1. α-Hg2Te2O7: r2SCAN oxygen 2p occupation number per atom 5.1, DOS-weighted average of E − E_VBM over occupied O 2p states -2.79 eV